PBEsol gives the (110) surface of Heusler Pd2TiSn (space group Fm-3m) a work function of 4.46 eV.